{"formula": "CeTe6Tl3U2", "sg": "C2/m", "xc": "r2SCAN+rVV10", "largest sphere-integrated spin magnetic moment [μB]": 2.75}
{"formula": "MnPd12Zr3", "sg": "P4/mmm", "xc": "r²SCAN", "largest sphere-integrated spin magnetic moment [μB]": 4.28}
{"formula": "As2FeMnSr", "sg": "I-4m2", "xc": "r²SCAN", "largest sphere-integrated spin magnetic moment [μB]": 3.59}
{"formula": "CCuFeY2", "sg": "P4/mmm", "xc": "r²SCAN", "largest sphere-integrated spin magnetic moment [μB]": 1.92}
{"formula": "Al5Ir6V", "sg": "Immm", "xc": "r²SCAN", "largest sphere-integrated spin magnetic moment [μB]": 1.78}
{"formula": "Al3FeGe2Y3", "sg": "P-62m", "xc": "r²SCAN", "largest sphere-integrated spin magnetic moment [μB]": 2.09}
{"formula": "Cd2O8PaPu", "sg": "Cmmm", "xc": "r²SCAN", "largest sphere-integrated spin magnetic moment [μB]": 1.11}
{"formula": "CoPt3Si4Zr2", "sg": "P-4m2", "xc": "r²SCAN", "largest sphere-integrated spin magnetic moment [μB]": 0.94}